{"compound": "low-density amorphous structure of InGaZnO4 at 5.24 grams per cubic centimetre", "system": "Zn atom (bonded to 4 O; 3.07 Å from the defect) at interstitial H (charge -1; as H on metal; nearest metals Zn at 1.6 Å, Zn at 1.7 Å, Ga at 2.7 Å, Zn at 3.1 Å and In at 3.1 Å)", "method": "HSE06 on r2SCAN geometries", "remark": "such values missed their lab check; a learned potential made the glass; usually not the lowest form at this charge", "C_Q(⁶⁷Zn) [MHz]": 6.7}
{"compound": "amorphous multicomponent oxide with In, Ga and Zn cations in a mole ratio of 3:1:1", "system": "Zn atom (bonded to 4 O; to 5 O without the defect; 2.07 Å from the defect) at an O vacancy holding one H (charge +1; as H on metal; the missing O was bonded to 1 In and 3 Zn; nearest metals Zn at 2.0 Å, Zn at 2.1 Å, Zn at 2.4 Å, In at 2.5 Å and In at 3.0 Å)", "method": "LAK on r2SCAN geometries", "remark": "such values missed their lab check; a learned potential made the glass", "C_Q(⁶⁷Zn) [MHz]": -18.4}
{"compound": "amorphous multicomponent oxide with In, Ga and Zn cations in a mole ratio of 5:1:6", "system": "Zn atom (bonded to 4 O at 1.89 to 1.99 Å) (the lower in coupling of 2 such), defect-free, quenched sample 3", "method": "HSE06 on r2SCAN geometries", "remark": "such values missed their lab check; a learned potential made the glass", "C_Q(⁶⁷Zn) [MHz]": -19.2}
{"compound": "amorphous In-Zn-O with In:Zn = 1:1", "system": "Zn atom (with a share of the trapped electrons; neighbours O at 2.00, 2.03 and 2.24 Å; nearest metal Zn at 2.64 Å; 1.71 Å from the defect) at an O vacancy (charge 0; the missing O was bonded to 1 In and 3 Zn; nearest metals Zn at 1.5 Å, Zn at 1.7 Å, Zn at 1.7 Å, Zn at 2.7 Å and In at 3.0 Å)", "method": "LAK on r2SCAN geometries", "remark": "such values missed their lab check; a learned potential made the glass; it may ionize in a larger cell; includes a lasting rearrangement of the glass", "C_Q(⁶⁷Zn) [MHz]": 24.0, "asymmetry ηQ of the quadrupole coupling tensor": 0.63}